First-principles data

Crystal & Space group & Method & Result \\
\hline
monoclinic OsPb2LiO6 & P2_1/c & HSE06 & sizes of the largest moments within atomic spheres (Os) 0.50 μB \\
rhombohedral Rh7Sr3Si2 & R-3m & r2SCAN & energy of formation -0.63 eV/atom \\